Task: estimate the DD-RSH-CAM result for interstitial H in cristobalite-like GeSe2 (I-42d).
Answer: minimum H–Se interatomic distance in charge state +1 1.49 angstrom and minimum H–Se interatomic distance in charge state -1 1.50 angstrom

Q: What does DD-RSH-CAM give for H<sub>i</sub> in zinc(II) selenide?
A: The minimum H–Se interatomic distance in charge state +1 is 1.47 angstrom and the minimum H–Zn interatomic distance in charge state -1 is 1.76 angstrom.